In3N2Sr2 (I4/mmm) by r2SCAN -> density 6.05 g/cm³, energy above competing phases 103 meV/atom, cohesive energy 3.38 eV/atom, states at Fermi level 0.33 per eV per atom
LaNi2Te5Y (P1) by r²SCAN+rVV10 -> density 6.85 g/cm³, energy above competing phases 57 meV/atom, cohesive energy 4.46 eV/atom, states at Fermi level 0.23 per eV per atom
FrMoO3F (P41) by r²SCAN+rVV10 -> density 6.27 g/cm³, energy above competing phases -2 meV/atom
Au2Ir2Te5 (P21/m) by r²SCAN+rVV10 -> density 10.94 g/cm³, energy above competing phases 34 meV/atom, cohesive energy 4.14 eV/atom, states at Fermi level 0.23 per eV per atom
O2Sr (I4/mmm) by r2SCAN -> bulk modulus 87 GPa
CdHgMn2 (I4/mmm) by r2SCAN -> formation energy 0.05 eV/atom
RhS4V (P2/c) by r²SCAN+rVV10 -> net magnetic moment 0.00 μB/atom
ScNb3O6 (P-62m) by HSE06 -> calculated least direct gap 2.00 eV
O3Ti2 (C2/m) by r²SCAN+U -> largest atomic moment 0.63 μB, magnetisation 0.00 T, lead of parallel spins over the best other order -42.9 meV per magnetic atom
Ga3Pd4Sc (R3) by r2SCAN -> density 9.17 g/cm³, energy above competing phases 1 meV/atom, cohesive energy 4.40 eV/atom, states at Fermi level 0.22 per eV per atom
Ba2MgS2Te (Pnma) by r2SCAN -> formation energy -2.02 eV/atom
MnFeSnSe3 (C2/m) by r²SCAN+rVV10 -> density 5.05 g/cm³, energy above competing phases 100 meV/atom, cohesive energy 3.82 eV/atom, states at Fermi level 0.07 per eV per atom
CuLiO4P (Pnma) by HSE06 -> formation energy -1.96 eV/atom
CrInS5Zn2 (I4122) by r²SCAN+rVV10 -> largest atomic moment 2.74 μB, magnetisation 0.00 T, lead of parallel spins over the best other order -9 meV per magnetic atom
Cu2GeTe3 (Imm2) by r²SCAN+rVV10 -> net magnetic moment 0.00 μB/atom
AgGaO2Sn (I212121) by r²SCAN+rVV10 -> formation energy -0.93 eV/atom